Computed values

Co2AlSi2(11-20) (P-3m1) on ZrO2(11-1) (P21/c) was studied in r2SCAN+rVV10 with HSE06 band edges (remark: this method failed a lab check: a barrier's change between two metals on one substrate), where its electron barrier equals 1.31 eV and its hole barrier equals 3.89 eV. Within r2SCAN+rVV10 with HSE06 band edges, AuSn(10-10) (P63/mmc) on SrHfO3(010) (Pnma) (remark: this method failed a lab check: a barrier's change between two metals on one substrate) is found to have an electron barrier of 2.07 eV and a hole barrier of 3.67 eV. Fm-3m CaS(100) on R-3m CaCN2(01-12) was studied in r2SCAN+rVV10 with HSE06 band edges, where its valence offset (film less substrate) equals 0.490 eV and its conduction offset (film less substrate) equals -0.968 eV. an AlP1−xSbx (x = 0.25)/GaAs1−xPx (x = 0.8125) heterostructure, (110) orientation, at the in-plane lattice constant of AlAs0.0625P0.9375 was studied in HSE06 + SOC, where its electron barrier from the first layer into the second equals 0.819 eV, its hole barrier from the first layer into the second equals 0.267 eV, its calculated first layer's gap equals 1.03 eV and its calculated second layer's gap equals 2.12 eV.